Computed values

1. InGa3Te4 in Pm: r2SCAN+rVV10 volume per atom 32 Å3/atom
2. molybdenum trioxide in Pcca: DFT-r2SCAN E_f -2.1 eV per atom; vs lab value: MoO3 (Pnma): formation enthalpy -755 kJ/mol (298 K)
3. Al23Ge6RuO48 in Pm: DFT-r2SCAN bulk modulus B 188 GPa
4. Cu2Al2SeS3 in C2, (001) surface: DFT-r2SCAN surface energy γ 0.6 J m-2
5. ReOs3Ir3 in P63/m: DFT-r2SCAN E_f -0.1 eV per atom
6. o-hafnium oxide in Pca2₁, Sc substitutional on Hf: the study of a defect (r2SCAN, against HSE06's band edges, with one trapped carrier's self-interaction removed) mid-gap defect formation energy in the most favourable chemical-potential limit -0.32 eV
7. As₈Sb₆Te₂₁ in P31c: r2SCAN+rVV10 ρ 6.00 g/cm3, decomposition energy (negative if stable) 32 meV per atom, crystal binding energy relative to isolated atoms 2.71 eV per atom
8. L21 Co₂ScSi: DFT-r2SCAN ρ 6.34 g/cm3, decomposition energy (negative if stable) 61 meV per atom, crystal binding energy relative to isolated atoms 5.05 eV per atom, total DOS at the Fermi energy 0.22 per eV per atom
9. N₄Sc₃Ta in Cmmm: r2SCAN+rVV10 total magnetic moment per atom 0.0 μ_B/atom
10. Ba₂O₁₃Sr₃V₃ in P6₃/m: r2SCAN+U bulk modulus B 71 GPa
11. Ag₈B₇BeGdHg₁₅Se₃₂ in P4̄: r2SCAN+rVV10 (remark: the magnetic order is undecided) total magnetic moment per atom 0.1 μ_B/atom
12. Pt₅SiTi in P4/mmm: DFT-PBEsol total magnetic moment per atom 0.0 μ_B/atom
13. Cu₃GaPt₄ in I4/mmm: DFT-r2SCAN volume per atom 14 Å3/atom
14. N₂TiZr in P6₃/mmc, (101̄3) facet: DFT-r2SCAN workfunction 2.9 eV
15. calcium magnesium orthosilicate olivine, neutral O monovacancy: r2SCAN with the RPA's correction RPA-corrected E_vac (most electronegative element) 6.34 eV
16. HfNb₃Se₂ in P2₁/m, (001) facet: r2SCAN+rVV10 surface energy γ 0.4 J m-2